DFT results

single Rh impurity atom in amorphous BN with sp² bonding, charge +2, mean over cells' lowest sites by r²SCAN (remark: this method missed its lab check; the glass is a bond-switching model) -> nearest-neighbour distance from Rh 2.03 Å
amorphous ZnSnO3 with one added Rh atom, charge +3, mean over cells' lowest sites by r²SCAN (remark: this method missed its lab check; a learned potential made the glass) -> nearest-neighbour distance from Rh 1.95 Å
amorphous LaAlO3 with one added Rh atom, charge +1, mean over cells' lowest sites by r²SCAN (remark: this method missed its lab check; a learned potential made the glass) -> nearest-neighbour distance from Rh 2.04 Å
amorphous Nb2O5 with one added Rh atom, charge +1, mean over cells' lowest sites by r²SCAN (remark: this method missed its lab check; a learned potential made the glass) -> nearest-neighbour distance from Rh 1.99 Å